Computed values

When a C atom (bonded to 3 H and In; 1.3 Å above the adsorbate-free surface's top heavy atom) of intact adsorbed InMe3 on ZrO2(-111) (monoclinic, hydroxylated, bridging OH at 4.5 nm⁻²) (coverage 0.75 per nm²) is calculated with HSE06 ΔSCF on r2SCAN+rVV10 geometries (remark: not checked against measurements; a bond of the surface opens), the C 1s core-level shift relative to C bonded to 3 H and In in gas-phase InMe3 is -1.29 eV. We ran transition-state theory with Eckart tunneling on r2SCAN-D4//ωB97X-D3(BJ) on the gas-phase protolysis In(CH3)3 + (CH3)3CNH2 → In((CH3)3CNH)(CH3)2 + CH4 (remark: the same calculation in ωB97M-V missed its lab check on rates) and found that its log10 of the high-pressure-limit rate constant (cm³ molecule⁻¹ s⁻¹) at 100 °C is -21.7, its log10 of the high-pressure-limit rate constant (cm³ molecule⁻¹ s⁻¹) at 200 °C is -20.6, its log10 of the high-pressure-limit rate constant (cm³ molecule⁻¹ s⁻¹) at 300 °C is -19.7 and its log10 of the high-pressure-limit rate constant (cm³ molecule⁻¹ s⁻¹) at 400 °C is -19.1.